DFT results

Task: estimate the r2SCAN+rVV10 result for H₂S on bare (112̄0)-oriented 4H-SiC (undissociated, 0.93 molecules/nm²) (remark: at best metastable, as a reacted form is lower in r2SCAN+rVV10).
Answer: shortest bond from adsorbate S to surface Si 2.37 Å and largest change in S-H bond length on adsorption 0.017 Å